First-principles data

At the rev-vdW-DF2 level, RhMnSe4 (P2/m) shows a volume of 19.7 Å³/atom. According to HSE06 hybrid DFT, AlBaO₈P₂ (P3̄m1) has a volume of 13.6 Å³/atom.